Calculated properties

yttrium telluride (Y2Te3) (#11) / hybrid DFT (HSE06) / calculated bandgap 1.4 eV
YMgPdIn intermetallic (#216) / hybrid DFT (HSE06) / calculated bandgap 0.0 eV
cesium lanthanum telluride (CsLaTe2) (#166) / hybrid DFT (HSE06) / calculated bandgap 2.2 eV
Cu2AuF8 (C2/m) / hybrid DFT (HSE06) / calculated bandgap 0.6 eV
Tl4PoSe4 (#12) / hybrid DFT (HSE06) / calculated bandgap 0.3 eV
Rb2NaMoCl6 (Fm-3m) / hybrid DFT (HSE06) / calculated bandgap 3.5 eV
silver aluminum tin selenide (Ag2AlSnSe4) (#82) / hybrid DFT (HSE06) / calculated bandgap 0.0 eV
lithium nickel manganese oxide (Li5Ni3Mn2O10) (#2) / hybrid DFT (HSE06) / calculated bandgap 1.6 eV